Compound; Symmetry; Case; Method; Remark; Calculated band gap [eV]; lab value
NbMo2Al; P4/mmm; -; HSE06; -; 0.00; -
Sb2SSe2; -; sheet, two layers, turned 180°, Se over S; r²SCAN+D3(BJ); -; 0.52; -
V2RuPt; Pmmm; 1 + 1 superlattice; r2SCAN; -; 0.00; -
monoclinic CsKTlGaPb₂; Pm; (2,2) superlattice; HSE06; -; 0.00; -
tetragonal InP; P4₂/mnm; -; HSE06; -; 1.51; InP (phase not stated): band gap 1.34 eV (ion-implanted)
tetragonal ScTiGa; P4/nmm; -; LDA; -; 0.00; -
monoclinic BeCu₂SiSe₂S₂; Pm; (2,2) superlattice; AM05; doubtful: the cells may differ in a second way, such as a distortion that only some of them made, so their differences needn't come from the stated change; 0.00; -
tetragonal Mn₂Co₄SiGe; P4/mmm; (1,1) superlattice; HSE06; -; 0.00; -
orthorhombic Au₂Al; Pnma; -; HSE12; -; 0.00; Au2Al (phase not stated): band gap 0 eV (metallic, no gap)
Cu2PdAuSn2; I4mm; 1 + 1 superlattice; HSE06; -; 0.00; -
tetragonal SrAlBi₂; P4/mmm; -; HISS+SOC; -; 0.00; -
La2Co2NiPt; Pmma; 1 + 1 superlattice; PBEsol; -; 0.00; -
hexagonal ScTiCuAl₃; P6̄m2; (2,2) superlattice; r2SCAN; -; 0.00; -
monoclinic RhPtAg; P2/c; (2,2) superlattice; PBEsol; -; 0.00; -
TiS; P63/mmc; -; OFR2; -; 0.00; -
trigonal LiYCu₂P₂; P3̄m1; -; HSEsol; -; 0.00; -
monoclinic GaBiS; C2/m; -; MS0; -; 0.31; -
rhombohedral CdHgS₂; R3m; -; LDA; -; 0.00; -
hexagonal ZnWN₂; P6₃mc; -; r²SCAN+rVV10; -; 0.00; -
tetragonal VPd₂Pt₂; P4/n; (2,2) superlattice; MS-B86bl; -; 0.00; -
orthorhombic Pb₄Cd₂Se₃S₃; Pmmn; (2,2) superlattice; LC-ωPBE+SOC; -; 4.67; -
tetragonal NaNbO₃; P4mm; -; r²SCAN+rVV10; -; 2.16; NaNbO3 (perovskite, Pbcm): band gap 3.3 eV
orthorhombic MnNiSeS; Pmm2; (1,1) superlattice; rev-vdW-DF2; -; 0.00; -
monoclinic TaMoVCrC₂; Pm; (2,2) superlattice; HSE06; -; 0.00; -